clean AlSb (110), neutral Bi atom on Sb's site, in-plane supercell area 1.61 nm² by r2SCAN+rVV10 -> top-layer Bi Bader charge -1.30 e, Bi Bader charge, second atomic layer -1.64 e, q$_{Bader}$(Bi), third atomic layer -1.65 e, net Bader charge of the bismuth atom in the fourth atomic layer -1.67 e, Bader charge of the Bi atom in the sixth atomic layer -1.68 e